{"formula": "bixbyite In2O3", "case": "Si(In)–N(O), net charge 0, at the In lattice position having 6 O atoms 2.13 to 2.23 Å away", "xc": "r²SCAN", "Bader charge of O (mean over 2 atoms 2.1 Å from the defect's centre) [e]": -1.48, "Bader charge of O (one atom 2.2 Å from the defect's centre) [e]": -1.49, "Bader charge of In (one atom 2.7 Å from the defect's centre) [e]": 1.90, "Bader charge of O (one atom 2.8 Å from the defect's centre) [e]": -1.27, "Bader charge of In (mean over 2 atoms 2.8 Å from the defect's centre) [e]": 1.88, "Bader charge of O (mean over 2 atoms 3.5 Å from the defect's centre) [e]": -1.29}
{"formula": "Mo(110)-(2×1) with 0.5 ML of O in threefold hollow sites", "case": "F atom (in F5W; bonded to W; one of 3 alike) of the adsorbed product of the step WF6 → WF5* + F*, adsorption density 0.89 nm⁻²", "xc": "PBEsol ΔSCF on r2SCAN+rVV10 geometries", "remark": "its lab check passed, but had no case like this; the product may have lower forms", "core-level F 1s binding energy (from the Fermi level, calibrated to one measured line) [eV]": 684.21}
{"formula": "interstitial N at the metastable form of the coincidence interface of C54 TiSi2(001) with N-terminated TiN(111)", "case": "interfacial area of 1.38 nm² per solute, 7:19 surface-cell matching, rotated 4.2°, strains of -3.1% and -3.6% applied to TiN, a the shortest and c the longest lattice axis", "xc": "r²SCAN", "remark": "not checked against measurements; an idealized interface, with no sites tried inside the TiN; the clean interface may be only metastable", "segregation energy from an interstitial site in bulk TiSi2 (negative if bound) (most stable site) [eV]": -1.80}
{"formula": "thermal ALD of MoSi2 on Si-terminated tetragonal MoSi2(112) from Mo(CO)6, then SiH3CH3", "case": "doses: 10 Pa for 2 s then 100 Pa for 10 s, with 5 s purges", "xc": "a mean-field microkinetic model on optB88-vdW//rev-vdW-DF2 (worse than guessing on published processes)", "remark": "this model missed its lab check; the model has no sink for the precursor's carbon, so any that stays limits growth; saturation is unsure, as dense layers rebuild the surface; no growth of MoSi2, with solid C favoured; that may be false, as this functional puts deposition too far uphill; not yet steady", "net Mo growth per cycle (300 °C) [atoms/nm²]": 0.00, "net Si growth per cycle (300 °C) [atoms/nm²]": 0.00}